Calculated properties

[PBEsol on r2SCAN+rVV10 geometries] freestanding HfO2 membrane with (101) faces and 8 cation layers, derived from the polar oIII polymorph (Pca2_1), polar along c, 1×2 lateral cell, O²⁻ excess on the positive face and equal deficit on the negative face, each 1 per 73 Å² (remark: not checked against measurements): surface energy (mean of both faces) = 1.78 J/m², energy relative to the bulk monoclinic (P21/c) phase = 565.6 meV per cation, energy of the crystal that it was cut from relative to the bulk monoclinic (P21/c) phase = 60.0 meV per cation, energy change from the bare film (per pair of charges put on the faces, negative if favorable) = -1.719 eV, vacuum level at the polarization's positive face minus that at its negative face = 0.57 eV
[harmonic transition-state theory on rev-vdW-DF2] CH2C(C)NCHC* → CHC(C)NCHC* + H* on Ni(111) (remark: this method missed its lab check on barriers): log10 of the forward rate constant in s⁻¹ (200 °C) = 7.5, log10 of the forward rate constant in s⁻¹ (300 °C) = 8.6, log10 of the forward rate constant in s⁻¹ (400 °C) = 9.3, log10 of the backward rate constant in s⁻¹ (300 °C, per site at unit coverages) = 8.4
[r2SCAN+rVV10] otherwise H-covered Ge(110), band of the Ge-H stretch of GeH bonded to three Ge (2 modes per cell) at the reacting site before the step H2S(g) → SH* + H* (at two bonded surface atoms (bare Ge and bare Ge)), 1.4 nm² cell: harmonic wavenumber of the band's lowest mode = 2020 cm-1, harmonic wavenumber of the band's highest mode = 2042 cm-1
[DFT (PBEsol)] hexagonal SiC (silicon carbide) (P63mc), 4H, uniaxial compressive stress along [2-1-10]: true compressive stress (at 0.8% compressive strain) = 3.80 GPa, true compressive stress (at 2% compressive strain) = 9.82 GPa, true compressive stress (at 4% compressive strain) = 20.7 GPa, true compressive stress (at 6% compressive strain) = 32.5 GPa, true compressive stress (at 8% compressive strain) = 45.8 GPa, true compressive stress (at 10% compressive strain) = 60.4 GPa
[ωB97M-V/C-PCM//B3LYP-D4 with no outer waters and a literature proton hydration energy] H⁺ release from [Au(NH3)2(H2O)2]³⁺ to form [Au(NH3)2(OH)(H2O)]²⁺ in aqueous solution (remark: the same calculation in ωB97M-V/SMD missed its lab check): pKa at 25 °C = -20.8
[r2SCAN + T-matrix and Boltzmann transport] cubic aluminum arsenide, point defect Sn_Al, q = +1, without phonon-carrier scattering (remark: this method missed its lab check on dopants that give free carriers; the defect's scattering is probably a little low): lattice thermal conductivity at 300 K (1e17 defects/cm³) = 100 W/(m K), lattice thermal conductivity at 300 K (1e18 defects/cm³) = 97.0 W/(m K), lattice thermal conductivity at 300 K (1e19 defects/cm³) = 78.2 W/(m K), lattice thermal conductivity at 300 K (1e20 defects/cm³) = 39.2 W/(m K), lattice thermal conductivity at 300 K (1e21 defects/cm³) = 14.4 W/(m K)
[r2SCAN+rVV10] one Cr atom on free-standing graphene with a divacancy whose 4 rim atoms each carry one H, where it lands, in a periodic sheet of 74 atoms: work function (on the atom's side) = 4.03 eV
[r2SCAN with semicore states] In-Ga-Zn oxide (amorphous, 1:1:2 metal atomic ratio), Ga atom (bonded to 4 O at 1.82 to 1.88 Å), quenched, defect-free, sample ID 2 (remark: such values missed their lab check; a learned potential made the glass): quadrupole coupling C_Q of ⁷¹Ga = 17.5 MHz
[transition-state theory on optB88-vdW//r2SCAN+rVV10 (no better than guessing on published processes)] clean Ru(0001) surface versus an a-Ta2O5 surface with 4.7 OH groups per nm², initial uptake of (1-ethyl-1,4-cyclohexadiene)(ethylbenzene)ruthenium with no inhibitor, precursor partial pressure 10 Pa (remark: r2SCAN+rVV10 missed its lab check on sticking probabilities; first steps on ideal surfaces, not a film's selectivity; one patch of a glass that a learned potential made; the limits are for a further step that takes 1 s or no time; the slab has a lower form; this approach missed its lab check on selectivity; uptake on Ru(0001) may be too high; uptake on Ta2O5 may be too low): lower limit of log10 of the uptake rate on Ru(0001) over that on Ta2O5 (150 °C) = 0.0, lower limit of log10 of the uptake rate on Ru(0001) over that on Ta2O5 (250 °C) = 0.0, lower limit of log10 of the uptake rate on Ru(0001) over that on Ta2O5 (350 °C) = 0.0, upper limit of log10 of the uptake rate on Ru(0001) over that on Ta2O5 (150 °C) = 6.9, upper limit of log10 of the uptake rate on Ru(0001) over that on Ta2O5 (250 °C) = 9.3, upper limit of log10 of the uptake rate on Ru(0001) over that on Ta2O5 (350 °C) = 11.0
[r2SCAN-D4/SMD//B3LYP-D4] wet-etch step in which aqueous H3O⁺ cleaves the Si-Si bond of the Si cluster model SiH(SiH3)(OH)-SiH3 by acid hydrolysis, 3 added explicit waters, c(etchant) = 1 mol/L, along the associative path (remark: this method missed its lab check; probably too high, as the hydronium must stay beside the bond): Gibbs energy barrier at 25 °C (largest rise from the reactants or any minimum reached first) = 149.3 kJ/mol, log10 of the Eyring rate per bond in s⁻¹ (25 °C, 1 mol/L of etchant) = -13.4
[r2SCAN meta-GGA] hexagonal lanthana, V_O–Si_La complex, most stable geometry for each charge state (remark: its two charges lie on unlike sites or axes; not checked against measurements): transition level above valence band (+2/+1) = 3.29 eV, pressure coefficient of the transition level's height above the valence band (+2/+1) = -3 meV/GPa, pressure coefficient of the transition level's depth below the conduction band (+2/+1) = 5 meV/GPa
[DFT (PBEsol)] rutile-phase TiO2 containing 2 Al in place of Ti and 1 vacant O site per 16 formula units, most stable configuration found, (001)-oriented film, +1% in-plane biaxial strain, Cm symmetry, axes of the ideal rutile cell, a ≤ b (remark: not checked against measurements; the rutile cell can't hold a distortion that may lower it): lattice constant a = 4.626 Å, lattice constant b = 4.626 Å, lattice constant c = 2.916 Å, volume per formula unit = 31.20 Å³, largest deviation of a cell angle from 90° = 1.1 degrees